{"formula": "cubic yttria", "case": "vacancy-Ge pair (VO–GeY), charge 0, spin 1/2, on the Y site with 6 O at a mean 2.28 Å, about C1 symmetry, nucleus: Y with 5 O at 2.16 to 2.35 Å, 3.68 Å from the atom with the most spin", "xc": "r²SCAN on HSE06 geometries", "remark": "this charge is never the stable one; the isotropic part lacks core polarization", "isotropic HFCC of ⁸⁹Y [MHz]": -11.5, "⁸⁹Y dipolar hyperfine coupling constant T (A∥ = A_iso + 2T) [MHz]": -2.29}